PBEsol run on YFe4Al8 (I4/mmm), +1.6% (001) biaxial strain finished: strain normal to the (001) plane = -0.596 %
PBE run on BaNi2P2 (I4/mmm), -1% (001) biaxial strain finished: strain normal to the (001) plane = 1.160 %